DFT results

VAsTe4 [C2/m] by r2SCAN+rVV10 => elastic constant (C44) 33.9 GPa, elastic constant (C55) 13.2 GPa, elastic constant (C66) 3.2 GPa, elastic constant (C15) -1.7 GPa, elastic constant (C25) -1.4 GPa, elastic constant (C35) -10.9 GPa
Sc6PdAs2S3 [C2/m] by r²SCAN => electrons per atom (filled shells, Sc 3d) 1.9, band centre from the Fermi level (filled shells, Sc 3d) -3.05 eV, electrons per atom (filled shells, Pd 4d) 9.3, band centre from the Fermi level (filled shells, Pd 4d) -3.56 eV, electrons per atom (filled shells, As 4s) 1.6, band centre from the Fermi level (filled shells, As 4s) -11.50 eV
Co2LaC2 [I4/mmm] by r²SCAN => mean interband ε2 from 800 to 2500 nm 24
NaCl-type NpP by r²SCAN => sizes of spin moments (with spin-orbit coupling, Np) 3.33 μB, net spin moment (with spin-orbit coupling) 3.68 μB per formula unit
FeVCl6 [C2/c] by r2SCAN+U+rVV10 => mean electron mass 7.00 m_e
AlBiBaO4 [P21/m] by r2SCAN shifted to the HSE06 gap => refractive index at 589 nm (along b) 1.93, refractive index at 589 nm (at 29° from a) 1.94, refractive index at 589 nm (at 54° from c) 1.98
GaMgSc2 [Fm-3m] by r²SCAN => reflectance (450 nm) 49 %, reflectance (550 nm) 50 %, reflectance (633 nm) 60 %, reflectance (650 nm) 60 %
Sc2ZnGa3 [Fmmm] by r²SCAN => mean Bader basin volume (Sc) 12.0 Å³, mean Bader basin volume (Zn) 18.1 Å³, mean Bader basin volume (Ga) 20.7 Å³
InAu5Eu [I-4m2] by r²SCAN => computed band gap with spin-orbit coupling 0.00 eV
CuK6Si2O8 [P-1] by r2SCAN+U => energy above hull 0.0 meV/atom, density 2.78 g/cm³
HoTi2Ga4 [I4/mmm] by r²SCAN => mean Bader basin volume (Ho) 16.6 Å³, mean Bader basin volume (Ti) 12.3 Å³, mean Bader basin volume (Ga) 20.3 Å³
InPt6Fe [P4/mmm] by r²SCAN => elastic constant (C11) 307 GPa, elastic constant (C12) 200 GPa, elastic constant (C13) 192 GPa, elastic constant (C33) 308 GPa, elastic constant (C44) 89.7 GPa, elastic constant (C66) 100 GPa
Rh5Fe [Cmmm] by r²SCAN => elastic constant (C44) 171 GPa, elastic constant (C55) 171 GPa, elastic constant (C66) 175 GPa
Fr2RbHgF6 [Fm-3m] by r²SCAN => energy above hull 0.0 meV/atom, density 6.27 g/cm³, formation energy with spin-orbit coupling -2.315 eV/atom
AlAu3Ba3 [C2/m] by r²SCAN => plasma frequency 2.41 eV, rms Fermi velocity 3.35 ×10⁵ m/s, resistivity times mean free path 30.8 ×10⁻¹⁶ Ω m², lowest plasma frequency 1.72 eV, highest plasma frequency 2.92 eV, resistivity times mean free path along best axis 22.9 ×10⁻¹⁶ Ω m²
CmBr2Cl [Pm] by r2SCAN+rVV10 => volume 27.6 Å³/atom